According to PBE, TaTi2VSi4 (space group Pmmm) (-3.6% biaxial strain in the (001) plane) has a longest Si bond length in the first coordination shell of 2.925 Å and a perpendicular strain ε_⊥ along the (001) normal of 3.963 %.

According to PBEsol, orthorhombic MgSiN2 (biaxially strained by +2.4% in the (010) plane) has a longest Si bond length in the first coordination shell of 1.777 Å and a perpendicular strain ε_⊥ along the (010) normal of -1.901 %.

At the r2SCAN level, Ti2V2Si3Ge (space group Pm) (-2% [010] uniaxial strain) shows a longest Si bond length in the first coordination shell of 2.829 Å and an average transverse strain of 0.703 %.

At the PBE level, Ni4SiGe3 (space group Pm) (biaxially strained by +2% in the (010) plane) shows a longest Si bond length in the first coordination shell of 2.471 Å and a perpendicular strain ε_⊥ along the (010) normal of -2.999 %.